{"compound": "a Si vacancy near the interface of SiO2 on relaxed Si0.75Ge0.25(001)", "system": "1.2 Å into the Si0.75Ge0.25 from interface 1, at a site bonded to 1 Ge + 1 O + 2 Si", "method": "HSE06", "remark": "one site in one model; includes a wider rearrangement of the stack; the carrier is trapped on other atoms nearby; its rebonding leaves an atom further out short of a bond; this method missed its lab check", "+1/0 CTL relative to the Si0.75Ge0.25 VBM [eV]": 0.00, "distance below the Si0.75Ge0.25 CBM of the Fermi level at which charge states +1 and 0 have equal formation energy [eV]": 1.00, "E(+1/0) − E_V, with E_V of amorphous SiO2 [eV]": 4.16, "depth of the (+1/0) defect level below the conduction band edge of amorphous SiO2 [eV]": 3.31}